## isolated slab with 5 metal-atom layers built from bulk P21/c HfO2 in the (111) orientation, under +3% biaxial strain, clean surfaces
PBEsol on r²SCAN+rVV10 geometries results
remark: not checked against measurements
γ_surf (mean of both faces, relative to the equally strained crystal): 1.5 J/m^2
energy difference ΔE relative to the undeformed monoclinic (P21/c) bulk crystal: 537.5 meV per cation
bulk energy difference ΔE (equally strained parent crystal minus unstrained monoclinic P21/c): 55.7 meV per cation
vacuum-level difference ΔE_vac between the two sides (absolute value): 0.00 eV

## isolated slab with 8 metal-atom layers built from bulk P21/c ZrO2 in the (-101) orientation, under -3% biaxial strain, clean surfaces
PBEsol on r²SCAN+rVV10 geometries results
remark: not checked against measurements
γ_surf (mean of both faces, relative to the equally strained crystal): 1.3 J/m^2
energy difference ΔE relative to the undeformed monoclinic (P21/c) bulk crystal: 390.2 meV per cation
bulk energy difference ΔE (equally strained parent crystal minus unstrained monoclinic P21/c): 44.6 meV per cation
vacuum-level difference ΔE_vac between the two sides (absolute value): 0.00 eV